ωB97M-V//ωB97X-D3(BJ) run on gaseous PMe3, name: trimethylphosphine finished: energy change on structural relaxation of the cation after vertical ionization = -0.72 eV
LAK on r2SCAN geometries run on amorphous oxide with a metal composition of In:Ga:Zn = 1:3:2, O atom (bonded to 1 In and 2 Ga at 1.82 to 2.36 Å), pristine, quenched model 4 (remark: such values missed their lab check; a learned potential made the glass; the sign means little, as η is near 1) finished: ¹⁷O quadrupolar coupling constant C_Q = -4.41 MHz
rev-vdW-DF2 run on β-Si3N4(0001) functionalized with NH2 at 6.0/nm² and NH at 6.0/nm², band of the Si-N stretch of NH2 bonded to Si (mixed with the motion of the slab's own bonds; 4 modes per cell) at the reacting site before the step N-H* + MoF6 → N-MoF5* + HF, 1.5 nm² surface cell (remark: such values missed their lab check in r2SCAN+rVV10) finished: intensity-weighted harmonic frequency ΣI_iω_i/ΣI_i = 808 cm⁻¹
r²SCAN run on a-InGaZnO4 (low density, 5.53 g/cc), O atom (bonded to 2 In and 1 Ga at 1.85 to 2.11 Å), pristine, quenched model 7 (remark: such values missed their lab check; a learned potential made the glass) finished: ¹⁷O quadrupolar coupling constant C_Q = 3.87 MHz, asymmetry ηQ of the quadrupole coupling tensor = 0.49
vdW-DF2 run on 3-hexyne adsorbed on Mo(110), with half a layer of O in threefold hollows (2×1), molecularly adsorbed at 0.89 per nm² (remark: not checked against measurements; a bond of the surface opens) finished: E_ads (negative for stable adsorption) = -1.87 eV
rev-vdW-DF2 run on nitrogen interstitial in the subsurface region of C54-TiSi2(111) (Si-terminated), axes a < b < c, the most weakly bound atom of an adsorbed layer of 4.4 N atoms/nm² (3 per cell), with the others left on the surface, most stable site up to 2.15 Å deep (remark: the clean surface is partly reconstructed) finished: signed vertical distance of N above the clean slab's top atoms = -0.87 Å, d_min(N–Si) = 1.81 Å, d_min(N–Ti) = 1.91 Å, nearest-neighbor N–N distance between this atom and the rest of the layer = 2.60 Å, Bader net atomic charge Q(N) = -1.93 e
PBEsol ΔSCF on r2SCAN+rVV10 geometries run on hydroxylated monoclinic HfO2(-111), with 2.3 terminal OH and 2.3 bridging OH per nm², N atom (in C7H12HfNO; bonded to 2 C and Hf, and to Hf of the surface) of the adsorbed product of the step O-Hf(C5H5)(NMe2)2* + H2O → O-Hf(C5H5)(NMe2)(OH)* + HNMe2 (earlier: HfCp(NMe2)3 binds at O-H and loses NMe2 as HNMe2), coverage 0.76 per nm² (remark: its lab check passed, but had no case like this; the product may have lower forms) finished: N 1s BE (vs. E_vac of the adsorbate-free surface, one-point calibration to experiment) = 403.27 eV
PBEsol ΔSCF on r2SCAN geometries run on monoclinic HfO2(010) between W(110) electrodes, O atom (bonded to 3 Hf at 2.04 to 2.12 Å; 4.3 Å into the monoclinic HfO2(010) from the electrode's outer plane) in a stack (remark: atoms' shifts narrowly missed their lab check; one small model of the interface; the shift's zero is unsure by a few tenths of an eV) finished: O 1s CLS vs. mean BE in m-HfO2(010) at 3–5.5 Å from the metal = -0.28 eV, O 1s binding energy shift due to initial-state effects, relative to the line averaged over the region of monoclinic HfO2(010) lying 3 to 5.5 Å from the metal = -0.40 eV, ΔBE_final-state(O 1s) (reference: mean line in m-HfO2(010), 3–5.5 Å from the metal) = 0.12 eV
r2SCAN on r2SCAN+rVV10 geometries run on hydroxylated α-Al2O3(0001), with 15.3 bridging OH per nm², C atom (bonded to 3 H and C; one of 8 alike) of intact adsorbed Hf(OiPr)4, coverage 0.73 per nm² finished: ground-state Bader charge of C = 0.01 e, Bader charge on C in the core-hole state, including the charge of the hole = -1.10 e, extra electrons in the adsorbate's Bader volumes with the core hole relative to the ground state (overestimate of charge transfer) = 0.08, range of initial-state C 1s core-level shifts among like atoms (max − min) = 0.29 eV
r2SCAN + T-matrix and Boltzmann transport run on diamond (C), sulfur on a lattice site (S_C), charge state +2, free-carrier scattering neglected, defect concentration 1 × 10²⁰ cm⁻³ (remark: this method missed its lab check on dopants that give free carriers) finished: ⟨τph-def⁻¹⟩ at 4 THz (mass difference only) = 0.13 ns⁻¹, ⟨τph-def⁻¹⟩ at 6 THz (mass difference only) = 0.80 ns⁻¹, ⟨τph-def⁻¹⟩ at 8 THz (mass difference only) = 3.3 ns⁻¹, ⟨τph-def⁻¹⟩ at 12 THz (mass difference only) = 47 ns⁻¹, ⟨τph-def⁻¹⟩ at 16 THz (mass difference only) = 130 ns⁻¹, ⟨τph-def⁻¹⟩ at 24 THz (mass difference only) = 64 ns⁻¹
LAK run on AlB2-type YB2, after r2SCAN structural relaxation finished: average Fermi velocity = 6.87 ×10⁵ m/s
r2SCAN+rVV10 run on silanol-terminated alpha-quartz SiO2 (0001) surface, 9.7 OH nm⁻², all geminal, etch step (*O)2SiF2 + HF(g) + H2O(g) → (*O)SiF3 + *OH + H2O(g) (HF breaking the Si-O back bond, with H2O as the proton's relay), 1.44 nm² supercell (remark: this method missed its lab check on barriers; a higher saddle may lie on the way; a lower path may exist; the saddle covers only a later part of the step) finished: activation energy from the adsorbed state = 1.13 eV, transition-state energy vs. reactants at infinite separation = -0.23 eV
HSE run on Si-I, interstitial iron (Fe_i), charge +1, spin 3/2, about C3v symmetry, nucleus: Si with 4 Si at 2.36 to 2.42 Å and 1 Fe at 2.70 Å, 2.7 Å from the atom with the most spin, mean of 3 alike (remark: the isotropic part lacks core polarization) finished: isotropic ²⁹Si hyperfine parameter A_iso = -6.00 MHz, ²⁹Si anisotropic HFCC A_aniso (A∥ = A_iso + 2A_aniso) = -1.06 MHz
r2SCAN+rVV10 run on Ru(0001) (clean surface), (cyclopentadienyl)tris(dimethylamido)hafnium adsorbed on a full inhibitor layer of hexanethiol (bound by HexSH → C6H13S* + ½ H2; 5.7 per nm²), surface cell area 1.57 nm² (remark: not checked against measurements) finished: molecular adsorption energy, E(surface + molecule) − E(surface) − E(molecule) = -0.48 eV
LAK on r2SCAN geometries run on GaAs (F-43m) with Bi replacing 3.12% of the As atoms (6.9×10²⁰ cm⁻³), periodic charge-neutral doping, pristine r2SCAN lattice constants, SOC not included (remark: not checked against measurements) finished: relative conduction band velocity at EF assuming one electron per dopant (doped over undoped, with the dopant-array band-folding correction) = 1.01, spectral weight of the unfolded conduction band at the level corresponding to one electron per dopant = 97 %, relative Bi weight in conduction-band states at the one-electron-per-dopant filling level = 0.9 %, projection of the pristine host conduction band onto the atom the dopant replaces, at the Fermi energy assuming one electron per dopant = 1.2 %
r2SCAN+rVV10 run on Cu2O(100) with 5.6 bridging OH per nm² (a model of copper's native oxide), H2O adsorbed on a full inhibitor layer of bis(dimethylamino)dimethylsilane (bound by SiMe2(NMe2)2 + H* → SiC4H12N* + C2H7N; 1.4 per nm²), 1.43 nm² cell finished: Δμ per cell on adsorption (positive for positive end outward) = -0.13 e Å, ZPVE contribution to the adsorption energy = 0.11 eV, adsorption entropy ΔS_ads at 250 °C and 1 bar, harmonic approximation = -144 J/(mol K)
LDA run on Ba-substituted perovskite SrTiO3 (1 Ba on Sr sites per 4 formula units), (001) layer, in-plane strain εxx = εyy = +1%, Pm space group (remark: not checked against measurements; for one orientation of the dopants) finished: computed E_gap = 2.0 eV
HSE06-D3(BJ)//r2SCAN+rVV10 with a ωB97M-V cluster correction run on (001)-(2×1) surface of Si0.5Ge0.5 strained to silicon (−2.0%), hydrogen-terminated away from the reaction site, reaction Si2H6(g) → SiH3* + SiH3* (dissociative adsorption; SiH3 goes to the Si atom and SiH3 to the Ge atom) at the two atoms of one dimer (bare Si and bare Ge), 2.36 nm² supercell (remark: not checked against measurements; one random arrangement of the alloy) finished: adsorption energy before reaction, E(adsorbed) − E(separated) = -0.68 eV, overall reaction energy, from the separated reactants to the product = -2.50 eV
rev-vdW-DF2 on r2SCAN+rVV10 geometries run on hydrogenated amorphous silicon carbonitride (SiCN:H) with 39% H (modelled as Si36N22C28H54), reaction Si-CH3 + H2S → Si-SH + CH4 of one molecule with one Si-CH3 bond, at one 1.87 Å bond picked as typical, with the attacked Si bonded to 1 H and 3 C, and the leaving C to 3 H and 1 Si at angles of 105°, 113° and 114° to the bond (remark: not checked against measurements; the glass is a bond-switching model) finished: insertion energy of the intact molecule from the gas phase to a site beside the bond in the empty glass = -0.25 eV
HSE run on diamond-cubic Ge (space group Fd-3m), vacancy of Ge next to interstitial F, net spin 2 μB at charge -1 and 1 μB at charge -2 (remark: the spin is unsure) finished: (2-/-) level relative to the valence band maximum = 0.55 eV, (2-/-) level's depth below the conduction band minimum = 0.24 eV
ωB97M-V//ωB97X-D3(BJ) run on the gas-phase dissociative ionization e⁻ + BMe → B + CH3⁺ + 2 e⁻ (remark: not checked against measurements) finished: thermochemical threshold Eth(0 K) = 13.79 eV
RPBE run on diffusion of the interstitial H along the Σ5 (310)[001] symmetric tilt grain boundary in CsCl-type IrAl (remark: not checked against measurements) finished: migration barrier Em, [001] direction = 0.32 eV, migration barrier Em, [1-30] direction = 0.98 eV, migration barrier along the easiest direction, referenced to bulk = -0.23 eV, migration barrier in the easiest direction minus the bulk's, plus the segregation energy = -1.66 eV
HSE run on monoclinic Ga2O3, interstitial copper (Cu_i) (remark: a lower state may be missing; this method missed its lab check on levels) finished: zero-phonon transition energy for electron capture by the q = +2 defect = 2.83 eV, reorganisation energy λ for electron capture by a centre of charge +2 = 1.24 eV, average vibrational quantum for electron capture by a centre of charge +2 = 60 meV, lower limit of the Huang-Rhys parameter for electron capture at q = +2 = 20.6, classical CC-diagram barrier to nonradiative electron trapping by a defect of charge +2 = 0.51 eV, luminescence band maximum for radiative capture of an electron by the defect with charge +2 = 1.59 eV
ωB97X-D3(BJ) run on the transition state of the gas-phase ligand exchange MoOCl4 + SiH2Cl2 → MoH(O)Cl3 + SiHCl3, singlet path finished: length of the developing silicon–chlorine bond = 2.46 Å, Mayer bond order (MBO) of the Si–Cl bond being formed = 0.50